First-principles data

La3YO6 [Ia-3] was studied in HSE06, where its optical dielectric constant equals 3.70, its lowest optical phonon frequency ω_opt(Γ) equals 91 1/cm and its top of the phonon spectrum at Γ with the LO–TO correction applied equals 560 1/cm.

Within r2SCAN, HfZr3O8 [I-42m] is found to have an optical dielectric constant of 4.99, a lowest optical phonon frequency ω_opt(Γ) of 73 1/cm and a top of the phonon spectrum at Γ with the LO–TO correction applied of 740 1/cm.

GdBiO3 [R-3] was studied in HSE06, on the structure from r²SCAN, where its optical dielectric constant equals 4.71.

Ti3SnO8 [P2] was studied in r2SCAN, where its optical dielectric constant equals 5.88, its lowest optical phonon frequency ω_opt(Γ) equals 136 1/cm and its top of the phonon spectrum at Γ with the LO–TO correction applied equals 827 1/cm.

Ca2MoO4 [Pbca] was studied in HSE06, where its optical dielectric constant equals 4.54, its lowest optical phonon frequency ω_opt(Γ) equals 84 1/cm and its top of the phonon spectrum at Γ with the LO–TO correction applied equals 746 1/cm.

Ta3N5 [Cmcm] was studied in r2SCAN, where its optical dielectric constant equals 9.41, its lowest optical phonon frequency ω_opt(Γ) equals 87 1/cm and its top of the phonon spectrum at Γ with the LO–TO correction applied equals 954 1/cm.

InGa3O6 [P-1] was studied in HSE06, where its optical dielectric constant equals 3.63, its lowest optical phonon frequency ω_opt(Γ) equals 86 1/cm and its top of the phonon spectrum at Γ with the LO–TO correction applied equals 789 1/cm.

Within r2SCAN, Na3Sr2TaO6 [C2/m] is found to have an optical dielectric constant of 3.28, a lowest optical phonon frequency ω_opt(Γ) of 87 1/cm and a top of the phonon spectrum at Γ with the LO–TO correction applied of 661 1/cm.

Within r2SCAN, La2Zn2O5 [Pnma] is found to have an optical dielectric constant of 4.43, a lowest optical phonon frequency ω_opt(Γ) of 43 1/cm and a top of the phonon spectrum at Γ with the LO–TO correction applied of 613 1/cm.

Y3U2O10 [C2/m] was studied in PBEsol+U, on the structure from r²SCAN, where its optical dielectric constant equals 5.92.

Within HSE06, on the structure from r²SCAN+U, Ni2GeO4 [Fd-3m] is found to have an optical dielectric constant of 4.12.

Within PBE0, Mg8Sc15AlO32 [R-3m] is found to have an optical dielectric constant of 3.45, a lowest optical phonon frequency ω_opt(Γ) of 133 1/cm and a top of the phonon spectrum at Γ with the LO–TO correction applied of 722 1/cm.

Within HSE06, Hg3W2O9 [P21/m] is found to have an optical dielectric constant of 3.00, a lowest optical phonon frequency ω_opt(Γ) of 10 1/cm and a top of the phonon spectrum at Γ with the LO–TO correction applied of 1021 1/cm.

Within r2SCAN, HfTi2O6 [C2/m] is found to have an optical dielectric constant of 5.36, a lowest optical phonon frequency ω_opt(Γ) of -100 1/cm and a top of the phonon spectrum at Γ with the LO–TO correction applied of 875 1/cm.

Within r2SCAN, antiperovskite Sr3GeO [Pnma] is found to have an optical dielectric constant of 11.23, a lowest optical phonon frequency ω_opt(Γ) of 36 1/cm and a top of the phonon spectrum at Γ with the LO–TO correction applied of 363 1/cm.

Within r2SCAN, Sc2Ge3O9 [P6_3/mcm] is found to have an optical dielectric constant of 3.53, a lowest optical phonon frequency ω_opt(Γ) of 42 1/cm and a top of the phonon spectrum at Γ with the LO–TO correction applied of 985 1/cm.